DFT results

With LDA, we obtain for B1 MgO with 1 substitutional Be on the Mg sublattice per 16-formula-unit supercell (space group R3m, zero stress) (remark: not checked against measurements) a theoretical band gap of 4.93 eV.
With r²SCAN, we obtain for cation-substituted wurtzite AlN with 12.5 Mg and 12.5 Hf atoms per 100 cation sites and the dopants filling whole columns normal to the basal plane (Al₃₆Mg₆Hf₆N₄₈ supercell, cell shape and volume relaxed to zero stress) (remark: the same calculation in HSE06 missed its lab check) a theoretical band gap (counting any defect levels) of 3.98 eV.
With HSE06 on r²SCAN+rVV10 geometries, we obtain for polar orthorhombic (Pca21) Hf0.5Zr0.5O2 with Ga on 6.25% of the cation sites and compensating vacancies on 1.56% of the O sites ((001) film at -3% biaxial strain, one quasi-random Hf15Zr15Ga2O63 cell, uniform polarization reversal with the polar and spacer layers swapping roles) a theoretical band gap (at the transition state) of 5.14 eV.
Calculations on Pca2₁ HfO₂ ((001)-oriented layer strained biaxially by -2%, whole-crystal polarization flip by way of the tetragonal polymorph) with HSE06 on r²SCAN+rVV10 geometries yield a theoretical band gap (at the transition state) of 6.35 eV.
Calculations on La/F co-substituted rutile TiO₂ (1 Ti-site La and 1 O-site F per 8 f.u.) (energetically preferred among sampled configurations, mechanically free, P1 structure) with DD-PBE0 on r²SCAN+rVV10 geometries (remark: not checked against measurements; the rutile cell is partly reconstructed) yield a theoretical band gap of 4.29 eV.
With LDA, we obtain for zinc blende GaN with Mg on 4.17% of the cation sites and Nb on 2.08% of the cation sites (stress-free, one quasi-random Ga45Mg2NbN48 cell) (remark: the same calculation in HSE06 missed its lab check) a theoretical band gap (counting any defect levels) of 1.62 eV.
With r²SCAN, we obtain for wurtzite-type ZnO (film orientation (0001), biaxial strain ε = -3%) (remark: the same calculation in HSE06 missed its lab check) a theoretical band gap of 1.21 eV.
Calculations on tetragonal (P42/nmc) Hf0.5Zr0.5O2 with Nd on 18.8% of the cation sites and compensating vacancies on 4.69% of the O sites (stress-free, one quasi-random Hf13Zr13Nd6O61 cell) with r²SCAN (remark: not checked against measurements; the tetragonal cell is distorted, and is tetragonal only on average; nearer to cubic than to tetragonal; 4f levels left out) yield a theoretical band gap (counting any defect levels) of 4.22 eV.